{"formula": "a-InGaZnO4", "case": "In atom (bonded to 6 O at 2.15 to 2.24 Å), defect-free, quenched sample 7", "xc": "HSE06 on r2SCAN geometries", "remark": "such values missed their lab check, which had only other elements; a learned potential made the glass", "QCC C_Q for In-115 [MHz]": 93}